Mo(110)-(2×1) with 0.5 ML of O in threefold hollow sites, Ru atom (in O4Ru; bonded to 4 O, and to 2 Mo of the surface) of reacted RuO4 (split into O3Ru (on Mo) and O (on Mo)), adsorbed at an areal density of 0.89/nm² | r2SCAN ΔSCF on r2SCAN+rVV10 geometries (remark: its lab check passed, but had no case like this; its calibration, in a metal, may not carry over; other products may be lower; less sure for a transition metal in a compound) | Ru 3d5/2 core-level binding energy relative to E_F (calibrated against one experimental peak): 281.00 eV
Ru(0001)-(2×2) with 0.25 ML of O in hcp sites, surface Ru atom (bonded to H, O and 9 Ru; 1.1 Å below the adsorbate-free surface's top heavy atom; one of 2 alike) beside the adsorbed product of the step Ru(dmbd)(CO)3 → C9H9O3Ru* + H* (Ru(dmbd)(CO)3 dissociates at a C-H bond of one of the diene's methyls; dmbd = 2,3-dimethylbutadiene), adsorbed at an areal density of 0.99/nm² | PBEsol ΔSCF on r2SCAN+rVV10 geometries (remark: its lab check passed, but had no case like this; the product may have lower forms) | Ru 3d5/2 core-level binding energy relative to E_F (calibrated against one experimental peak): 280.04 eV | Ru 3d5/2 CLS relative to the substrate component: 0.04 eV